When Sc₂Ga₃N₅ (Imm2) is calculated with DFT-HSE06, the V/N is 13 A^3/atom.